r2SCAN meta-GGA gives Mg-doped Rh Σ5 (310)[001] symmetric tilt grain boundary (fcc) (solute at its minimum-energy site, area per solute 0.91 nm²) a shortest Mg-Rh distance from the solute of 2.70 Å, a Bader charge of the Mg solute of 1.62 e and a Voronoi volume of the Mg solute of 16.8 Å³.